Computed values

ordered Mn5Ge1.5Si1.5 [P-62m, No. 189]; r2SCAN; highest magnetic moment on any atom 3.36 Bohr magnetons; magnetisation μ_0M 1.60 T; spin polarization ratio at the Fermi energy (absolute value) 14 %; magnetic energy difference ΔE = E_other − E_FM (lowest-energy other order) 47 meV per magnetic atom